DFT results

crystal	space group	theory	result
NiIr3	P4/mmm, No. 123	r2SCAN	d_NN(Ni–Ir) 2.58 Å; closest Ir–Ir contact distance 2.70 Å
MoO2	Fm-3m, No. 225	r²SCAN+U shifted to the HSE06 gap	photon energy hν at the 10 per micron onset of direct absorption 3.78 eV; coefficient of direct absorption for 589 nm light 0.00 per μm; η_max of an ideal 0.5 μm thick solar cell (direct transitions only) 0.6 %
C8H6N4O2	P21/c, No. 14	r²SCAN+rVV10	energy offset between the first and second valence bands 0.00 eV
NbPt2	Immm, No. 71	r2SCAN	mean net atomic charge of Nb from Bader analysis 1.45 e; mean net atomic charge of Pt from Bader analysis -0.72 e
Y3Mg2Pd2CuAl	Amm2, No. 38	r2SCAN	formation energy -0.61 eV per atom
LuNpPO	Pmc21, No. 26	r2SCAN	mean net atomic charge of Lu from Bader analysis 1.70 e; mean net atomic charge of Np from Bader analysis 1.57 e; mean net atomic charge of P from Bader analysis -1.80 e; mean net atomic charge of O from Bader analysis -1.47 e
ZrPt2Zn3	P6/mmm, No. 191	r2SCAN	Fermi-level DOS projected onto Zr 4d orbitals (per eV per Zr atom) 1.22; Fermi-level DOS projected onto Pt 5d orbitals (per eV per Pt atom) 0.22; Fermi-level DOS projected onto Zn 3d orbitals (per eV per Zn atom) 0.015
CaPd2B	P6222	r2SCAN	Pd quadrupolar coupling magnitude 112 MHz; highest nuclear quadrupole resonance frequency of palladium 30.3 MHz; V_zz(B) -0.94 ×10²¹ V/m²; B-site field-gradient asymmetry parameter 0.81; B quadrupolar coupling magnitude 0.920 MHz; highest nuclear quadrupole resonance frequency of boron 0.508 MHz
LaNi2SnGe	P4/nmm	r2SCAN	Fermi-level DOS projected onto Ge 4p orbitals (per eV per Ge atom) 0.52
LiY2Ti2O5S2	Immm, No. 71	HSE06	calculated spin-resolved band gap (one channel) 2.82 eV
RuIBr2	Amm2, No. 38	r²SCAN+rVV10	ε′(633 nm) 7.9; imaginary part of the dielectric function at 633 nm 4.8
Cu2Au2Si	Fmm2, No. 42	r2SCAN	volume-normalised absorption cross-section of a small spherical particle in water over 400–700 nm 12 μm²/μm³; volume-normalised absorption cross-section of a small spherical particle in water over 700–1350 nm 3.6 μm²/μm³
Bi24B2O39	P1, No. 1	r2SCAN	cell volume per atom 16.1 Å³ per atom
PdCr6S8	R-3, No. 148	r2SCAN	net magnetic moment μ 0.00 Bohr magnetons per atom
TaNbC	Pnma, No. 62	r2SCAN	imaginary dielectric function ε_2 (interband only) at 0.5 eV 55; imaginary dielectric function ε_2 (interband only) at 0.75 eV 44; imaginary dielectric function ε_2 (interband only) at 1 eV 38; imaginary dielectric function ε_2 (interband only) at 1.25 eV 32; imaginary dielectric function ε_2 (interband only) at 1.5 eV 29; imaginary dielectric function ε_2 (interband only) at 2 eV 23
Ba2ZnH6	Fm-3m, No. 225	r²SCAN shifted to the HSE06 gap	static index of refraction (electronic only) 2.18; ε_∞ 4.76; refractive index at 589 nm 2.31; V-number 11; photon energy hν at the 1 per micron onset of direct absorption 2.88 eV; calculated offset of the absorption onset above the band gap 0.11 eV